First-principles data

With PBE, we obtain for MoNbVSi6 [P2] a heat of formation of -0.5 eV per atom.
With LDA, we obtain for orthorhombic silver nickel fluoride AgNiF₄ [Cmmm, #65] a heat of formation of -1.6 eV per atom.
Calculations on rhombohedral titanium niobium nitride Ti₄NbN₅ [R3̄m, #166] with PBEsol yield a heat of formation of -1.8 eV per atom.
Calculations on trigonal Ga₃Al₃N₂As₄ [P3m1, #156] with MACE-MPA-0 (machine-learned potential) yield a heat of formation of -0.3 eV per atom.
With PBE+D3, we obtain for beta-Sb₂Te₃ a heat of formation of -0.1 eV per atom. Experiment gives Sb2Te3 (rhombohedral, R-3m) a formation enthalpy of -56.5 kJ/mol, or -0.117 eV/atom (298 K).
Calculations on In4Se3S [P3m1] with r2SCAN+D3(BJ) (remark: doubtful: it includes the strain energy of another functional's geometry) yield a heat of formation of -0.7 eV per atom.
Calculations on hexagonal WReS₂Se₂ [P6̄m2, #187] with PBEsol (remark: doubtful: it includes the strain energy of another functional's geometry) yield a heat of formation of -0.5 eV per atom.
With LDA, we obtain for tetragonal lead titanium sulfide Pb₃Ti₂S₇ [I4/mmm, #139] (remark: doubtful: it includes the strain energy of another functional's geometry) a heat of formation of -1.0 eV per atom.